{"compound": "cubic Cd3Te2Cl2", "space_group": "I2_13", "system": "lattice fixed to that of Hg3Te2Cl2", "method": "PBE0-1/3+SOC", "calculated minimum vertical band gap [eV]": 3.505}
{"compound": "B2 RhY", "space_group": "Pm-3m", "method": "PET-OMAD-S (machine-learned potential)", "Voigt–Reuss–Hill shear modulus [GPa]": 31.32, "Young's modulus (Voigt–Reuss–Hill average) [GPa]": 85.85, "second-order elastic constant C11 [GPa]": 142.4, "second-order elastic constant C12 [GPa]": 94.40, "second-order elastic constant C44 [GPa]": 37.42, "polycrystalline Poisson's ratio ν (Hill average)": 0.370}
{"compound": "orthorhombic AlKSeTe", "space_group": "I2_12_12_1", "system": "+2.4% uniaxial deformation along [010]", "method": "DFT-r2SCAN", "calculated E_g [eV]": 3.0}
{"compound": "monoclinic Zn-Al compound Zn3Al", "space_group": "C2/m", "system": "under biaxial strain of +2% in the (010) plane, other dimensions fixed", "method": "DFT-HSE06", "remark": "without LO-TO splitting", "ω_max(Γ) [cm-1]": 245}